formula	symmetry	system	theory	remark	result
the gas-phase dissociative electron attachment e⁻ + HfCp2H → HfCpH + Cp⁻	-	-	r²SCAN-D4//ωB97X-D3(BJ)	not checked against measurements; a ground state's spin is unsure; a structure keeps a stray imaginary mode	thermochemical reaction threshold ΔE(0 K) 3.14 eV
O2(ads) on the mixed Sc–Si termination of ScSi(010) (unit cell edges c < a < b)	-	-	detailed balance with unit sticking on rev-vdW-DF2	this method missed its lab check on binding energies; the program warned about an electronic state	log10(k_d/s⁻¹) for desorption at 200 °C -26.0; log10(k_d/s⁻¹) for desorption at 300 °C -18.7; log10(k_d/s⁻¹) for desorption at 400 °C -13.5
amorphous Al2O3 with 7.2 OH per nm²	-	O atom (bonded to H and C, and to Al of the surface) of intact adsorbed BuOH, coverage 0.90 per nm²	PBEsol ΔSCF on r²SCAN+rVV10 geometries	one small patch, and a learned potential made the glass; the surface is metastable, as it has a lower form	O 1s XPS binding energy referred to the vacuum level of the surface before adsorption and calibrated to a single measured peak 539.45 eV; O 1s relative binding energy (substrate line set to zero) 3.41 eV
CH3CH2CH3(ads) on Rh(111)	-	-	rev-vdW-DF2	-	ΔE_ZPE upon adsorption -0.03 eV; net QTAIM charge on the adsorbate 0.00 e; work function change upon adsorption at one adsorbate per 1.01 nm² -0.47 eV; maximum harmonic vibrational wavenumber of the adsorbate 2999 cm-1
4H-SiC	P63mc	interstitial Fe, net spin 3 μB at charge +1 and 2 μB at charge 0, in a metastable form at charge +1	HISS	such values missed their lab check	emission linewidth at 0 K for electron capture by the +1 charge state 0.40 eV; PL band width W(0 K) for hole capture by the 0 state 0.42 eV
clean TiN(100) surface	-	reaction [C6H5S]* + Ru(EtCp)2 → EtCp* + [C6H5S]Ru(EtCp) (Ru(EtCp)2 = bis(ethylcyclopentadienyl)ruthenium) at a full inhibitor layer of benzenethiol (bound by PhSH → C6H5S* + ½ H2; 2.8 per nm²), less one molecule per cell,, 1.78 nm² periodic slab model	r²SCAN+rVV10	not checked against measurements	reaction energy from the separated reactants to the separated products 3.06 eV
monoclinic HfO2	-	Ru at the Hf position (RuHf), charge 0, spin 1, about C1 symmetry, nucleus: O with 1 Ru at 2.11 Å and 3 Hf at 2.15 to 2.27 Å, 2.11 Å from the atom with the most spin	PBEsol on HSE06 geometries	-	a_iso(¹⁷O) -5.62 MHz; ¹⁷O axial hyperfine parameter b with A∥ = a + 2b 2.45 MHz; e²qQ/h for ¹⁷O -2.69 MHz; Voronoi spin population of the atom 0.057 electrons
low-density amorphous structure of InGaZnO4 at 4.75 grams per cubic centimetre	-	O atom (neighbours Zn at 1.89 Å (which has 4 O), In at 2.06 Å (5 O), In at 2.11 Å (5 O); H at 2.29 Å; 2.29 Å from the defect) at interstitial H (charge 0; as H on metal; nearest metals In at 2.3 Å, In at 2.5 Å, In at 2.6 Å, Ga at 2.7 Å and In at 2.8 Å)	LAK on r²SCAN geometries	a learned potential made the glass; the structure isn't a minimum in HSE06; this form is never the stable one in HSE06	¹⁷O isotropic hfcc -52.4 MHz; principal ¹⁷O HFCC (smallest in magnitude) -36.7 MHz; ¹⁷O HFC tensor principal value of intermediate magnitude -37.5 MHz; principal value of A(¹⁷O) with the largest magnitude -82.9 MHz
SiCl2F(ads) → SiCl2(ads) + F(ads) on Si-terminated TaSi2(10-12)	-	-	harmonic transition-state theory on rev-vdW-DF2	this method missed its lab check on barriers; the saddle has no imaginary mode on a rigid slab	log10 of the forward rate constant in s⁻¹ at 200 °C 10.0; log10 of the forward rate constant in s⁻¹ at 300 °C 10.4; log10 of the forward rate constant in s⁻¹ at 400 °C 10.7
GaN(0001) with 75% of the surface Ga atoms bearing OH and 25% bearing H2O	-	butanethiol adsorbed, 1.05 nm² periodic slab model	transition-state theory on HSE06-D3(BJ)//r²SCAN+rVV10	not checked against measurements; the polar slab has an unscreened field; the slab has a lower form	Arrhenius desorption activation energy of the intact molecule at 250 °C 0.56 eV; log10 of the molecular desorption rate constant in s⁻¹ at 150 °C 10.6; log10 of the molecular desorption rate constant in s⁻¹ at 250 °C 11.9; log10 of the molecular desorption rate constant in s⁻¹ at 350 °C 12.8
bare Ru(0001) surface	-	band of the antisymmetric C-H stretch of CH3 bonded to N (the higher in wavenumber of 2 such; 7 modes per cell) at the reacting site after the step Hf(NMe2)4 → Hf(NMe2)3* + NMe2*, slab model with a cell area of 1.0 nm²	r²SCAN+rVV10	not checked against measurements; the product may have lower forms	infrared intensity I_⊥ (per cell, field perpendicular to the surface plane) 23 km/mol
initially bare Ge(100), with buckled dimers (p(2×2)), after adsorbing 9.4 F per nm²	-	removal of one surface atom as GeF4(g), 1.28 nm² cell	rev-vdW-DF2//r²SCAN+rVV10	not checked against measurements; a rebuilt layer, which a real surface needn't reach; an upper bound	E_rem, lowest value among the sites found, any ligands sourced from the surface 1.61 eV
wurtzite ZnO with Mg on 16.7% of the cation sites	-	(0001) film at -2% biaxial strain, one quasi-random Zn40Mg8O48 cell, single domain	PBEsol	not checked against measurements	e33 piezoelectric coefficient 1.05 C/m²; e31 piezoelectric coefficient -0.76 C/m²; e15 piezoelectric coefficient -0.57 C/m²; substrate-clamped piezoelectric coefficient (e31,f) -1.25 C/m²
near-interface H_i at the GaN(0001)/pseudomorphic Al0.25Ga0.75N interface	-	site in GaN, distance to interface 1 = 2.7 Å, GaN(0001) of Ga polarity next to Al0.25Ga0.75N, q = +1: bound to 1 N, q = -1: bound to 3 Ga	HSE06	one site in one model; a metastable level; this method missed its lab check	optical (vertical) defect level for charge 0 → -1, referenced to the valence band edge of GaN 3.08 eV; Franck-Condon relaxation energy in charge state -1 after the vertical transition from 0 1.06 eV; optical (vertical) defect level for charge -1 → 0, referenced to the valence band edge of GaN 1.13 eV; Franck-Condon relaxation energy in charge state 0 after the vertical transition from -1 0.89 eV; mass-weighted displacement ΔQ between charge states 0 and -1 2.2 amu^½ Å
tetragonal PbTiO3(001) thin film (space group P4mm) with platinum (001) top and bottom electrodes shorted together	-	17 cation planes thick, ending in TiO2, fcc Pt strained to fit the film, abrupt single-domain model, with Hf in place of all the outermost cations at its top interface	RPBE on r²SCAN+rVV10 geometries	not checked against measurements	change in mean electron barrier of both interfaces on polarization reversal (P_up − P_down) 0.78 eV; E_up − E_down per unit area -1.43 J/m^2
V_O defect in amorphous In-Ga-Zn oxide, In/Ga/Zn = 2/1/2	-	averaged over 4 O sites, each coordinated by 1 In, 1 Ga and 1 Zn	HSE06	a learned potential made the glass; probably too shallow; leaves out levels buried in the valence band; some of its traps are shallow in r2SCAN, and may ionise in a larger cell	E_KS − E_CBM for the filled defect level, q = 0 -1.28 eV
gas-phase dissociative electron attachment e⁻ + InMe2(GeH3) → InMe2⁻ + GeH3	-	-	B2GP-PLYP-D3(BJ)//ωB97X-D3(BJ)	not checked against measurements	thermochemical reaction threshold ΔE(0 K) 1.44 eV
bare W(110)	-	dimethylbis(methylcyclopentadienyl)hafnium adsorbed, 1.13 nm² cell	r²SCAN+rVV10	crowded by its periodic images; the adsorbed molecule has a nearly broken bond	d_min(Hf_molecule–W_surface) 2.88 angstrom; d_min(C_molecule–W_surface) 2.24 angstrom; d_min(H_molecule–W_surface) 1.99 angstrom; largest Hf-C bond stretch on adsorption 44 %; net Bader charge of the adsorbed molecule -1.29 e
F2 adsorbed on a free monolayer of h-BN	-	coverage 0.74 per nm², intact	rev-vdW-DF2//r²SCAN+rVV10	not checked against measurements; at best metastable, as a reacted form is lower in r2SCAN+rVV10	energy of adsorption, negative when adsorption is favorable -0.36 eV
amorphous MoO3 with 4.1 OH per nm² (a model of molybdenum's native oxide)	-	reaction Ru(dmpd)2 → Ru(dmpd)* + dmpd* (Ru(dmpd)2 = bis(2,4-dimethylpentadienyl)ruthenium), 1.46 nm² cell	HSE06-D3(BJ)//r²SCAN+rVV10	r2SCAN+rVV10 missed its lab check on barriers; from a constrained structure, not a true saddle; one patch of a glass that a learned potential made	apparent activation energy relative to the separated reactants 0.92 eV
Ge(001) 2×1 surface without co-adsorbates	-	reaction H* + Cl* → HCl(g) (recombinative desorption) at neighbouring atoms of two dimers in one row (Ge-H and Sn-Cl), 2.56 nm² simulation cell	rev-vdW-DF2//r²SCAN+rVV10	r2SCAN+rVV10 missed its lab check on barriers; the saddle may be that of another motion	energy barrier 1.13 eV; reverse barrier height with respect to the products in their adsorbed state 0.11 eV; energetic span of the reaction path, desorption included (largest rise from any state to a later one) 1.31 eV
Cu adatom on free-standing monolayer 2H-MoSe2	-	-	r²SCAN+rVV10 + SOC	such values missed their lab check	(+/0) CTL above the VBM 0.85 eV; (+/0) CTL below the CBM 0.61 eV; ε(+1/0) − E_vac -4.63 eV; (0/-) CTL above the VBM 1.83 eV; (0/-) CTL below the CBM -0.36 eV; ε(0/-1) − E_vac -3.65 eV
a-InGaZnO (In:Ga:Zn = 1:1:2)	-	In atom (bonded to 6 O at 2.01 to 2.41 Å), non-defective cell, melt-quench realization 5	r2SCAN	such values missed their lab check, which had only other elements; a learned potential made the glass; the sign means little, as η is near 1	¹¹⁵In nuclear quadrupole coupling constant (C_Q) 282 MHz; asymmetry parameter η of the electric field gradient tensor 0.97
beta-Si3N4	-	Si-on-N antisite defect complexed with Hf at the Si position (SiN–HfSi), charge state +4, Cs symmetry	RPBE at r²SCAN's lattice	further local modes may be missing	smallest bond length r(Si–N) at the defect centre 1.668 angstrom